First-principles data

transition-state theory on optB88-vdW//r2SCAN+rVV10 (no better than guessing on published processes) run on bare Ru(0001) surface versus a methylated amorphous SiO2 surface used to model SiOCH, with 2.8 Si-CH3 and 1.4 OH per nm², initial uptake of tricarbonyl(trimethylenemethane)ruthenium after the inhibitor benzaldehyde (100 Pa; a layer with a one-molecule gap in each cell wherever it stays), precursor gas at 10 Pa (remark: r2SCAN+rVV10 missed its lab check on sticking probabilities; first steps on ideal surfaces, not a film's selectivity; one patch of a glass that a learned potential made; the slab may have a lower form; this approach missed its lab check on selectivity; uptake on Ru(0001) may be too high; uptake on SiOCH is rough) finished: log10 of the uptake rate ratio of Ru(0001) to SiOCH at 150 °C = 5.0